Calculated properties

Crystal  Symmetry  Functional  Result
Cu₂Mg₂Ba₃Sb₄  No. 164  r²SCAN+rVV10  first-neighbor distance r(Cu–Sb) 2.69 Å; first-neighbor distance r(Mg–Sb) 2.84 Å; first-neighbor distance r(Ba–Sb) 3.49 Å
MnRa₂Cl₆  No. 14  r²SCAN+U+rVV10  first-neighbor distance r(Mn–Cl) 2.51 Å; first-neighbor distance r(Ra–Cl) 3.18 Å
SnHgNa₂Se₄  No. 82  r²SCAN+rVV10  first-neighbor distance r(Sn–Se) 2.53 Å; first-neighbor distance r(Hg–Se) 2.66 Å; first-neighbor distance r(Na–Se) 2.82 Å
CaGa₂Se₄ (calcium selenogallate)  No. 97  r²SCAN+rVV10  first-neighbor distance r(Ga–Se) 2.41 Å; first-neighbor distance r(Ca–Se) 3.17 Å
CaMnTi(PO4)3  Cc  r²SCAN+U  first-neighbor distance r(P–O) 1.50 Å; first-neighbor distance r(Mn–O) 1.85 Å; first-neighbor distance r(Ti–O) 1.89 Å; first-neighbor distance r(Ca–O) 2.34 Å
Sn₅K₂Cl₁₂  No. 12  r²SCAN+rVV10  first-neighbor distance r(Sn–Cl) 2.55 Å; first-neighbor distance r(K–Cl) 3.04 Å
AlNiCo₂C  No. 123  r²SCAN  first-neighbor distance r(Co–C) 1.86 Å; first-neighbor distance r(Ni–C) 1.87 Å; first-neighbor distance r(Ni–Al) 2.63 Å
CeH2I3  P-1  r²SCAN+rVV10  dNN(H–H) 0.75 Å; first-neighbor distance r(Ce–I) 3.14 Å
HgNp2Cl6  C2/m  r²SCAN+rVV10  first-neighbor distance r(Np–Cl) 2.74 Å; first-neighbor distance r(Hg–Cl) 3.33 Å
alpha-LiUO2(AsO4)  P-1  r²SCAN  first-neighbor distance r(As–O) 1.68 Å; first-neighbor distance r(U–O) 1.77 Å; first-neighbor distance r(Li–O) 1.92 Å
Al₄AgPd₃Y₂  No. 115  r²SCAN  first-neighbor distance r(Pd–Al) 2.44 Å; first-neighbor distance r(Ag–Al) 2.55 Å; first-neighbor distance r(Y–Pd) 3.20 Å
Co₂LaB₂  No. 139  r²SCAN  first-neighbor distance r(Co–B) 1.97 Å; first-neighbor distance r(La–B) 3.07 Å